According to HSE06, substitutional Se on the O site in monoclinic hafnium dioxide (charge -1, spin 1/2, on the O site with 3 Hf at a mean 2.08 Å, about C1 symmetry, nucleus: Hf with 7 O at 2.05 to 2.24 Å, 3.48 Å from the atom with the most spin) has a net spin on the atom (in its Voronoi cell) of 0.013 electrons and a net d spin on the atom (in its PAW sphere) of 0.012 electrons.
According to HSE06, Cl on C's site next to N on C's site in 4H-SiC in P63mc (4H polytype, charge -1, spin 1/2, on the hexagonal site of C and the hexagonal site of C, about C1 symmetry, nucleus: Si with 3 C at 1.83 to 1.84 Å and 1 Cl at 2.43 Å, with the most spin) has a net spin on the atom (in its Voronoi cell) of 0.300 electrons, a net s spin on the atom (in its PAW sphere) of 0.013 electrons, a net p spin on the atom (in its PAW sphere) of 0.117 electrons and a net d spin on the atom (in its PAW sphere) of 0.017 electrons.
At the PBEsol on HSE06 geometries level, a defect pair of substitutional Au and vanadium at an interstitial site in c-silicon (charge 0, spin 1, about C3v symmetry, nucleus: Si with 3 Si at 2.32 to 2.33 Å and 1 Au at 2.34 Å, 4.92 Å from the atom with the most spin) shows a net spin on the atom (in its Voronoi cell) of -0.045 electrons.
According to HSE06, the Ge-Nb pair (Ge$_\text{Zr}$–Nb$_\text{Zr}$) in monoclinic zirconium oxide (charge -2, spin 1/2, about C1 symmetry, nucleus: Nb with 7 O at 2.00 to 2.28 Å, part of the defect and with the most spin) has a net spin on the atom (in its Voronoi cell) of 0.759 electrons, a net s spin on the atom (in its PAW sphere) of 0.005 electrons, a net p spin on the atom (in its PAW sphere) of 0.007 electrons and a net d spin on the atom (in its PAW sphere) of 0.742 electrons.